DFT results

Formula & Symmetry & Theory & Theoretical band gap [eV] \\
\hline
KZnAs & P6$_{3}$/mmc & HSE06 & 1.2 \\
RbBa3BiZn2Ge3O14 & P21 & HSE06 & 2.9 \\
RhAsSe & P2$_{1}$3 & G0W0 with spin-orbit coupling & 1.6 \\
Na2O2 & I41/acd & HSE06 & 4.6 \\
Cd$_{5}$Zn(OH)S$_{5}$Cl & P2$_{1}$/m & HSE06+D3 & 2.5 \\
Pb$_{2}$InTe$_{2}$Br & Immm & r2SCAN+rVV10 & 0.4 \\
AcVO$_{3}$ & C2/c & HSE06 & 2.8 \\
Na$_{2}$CdGeO$_{4}$ & I$\bar{4}$2m & r2SCAN & 2.4 \\